Simulation summary

When O13Ti4WZr in C2/m is calculated with r2SCAN+rVV10, the density ρ is 4.93 g/cm3, the energy relative to competing phases is 49 meV atom⁻¹ and the crystal binding energy relative to isolated atoms is 6.92 eV per atom.